At the DFT (r2SCAN) level, Y2(CN2)3 in C2/m (at 300 K) shows a frequency below which heat is carried (50%) of 79 cm-1 and a frequency below which heat is carried (90%) of 192 cm-1.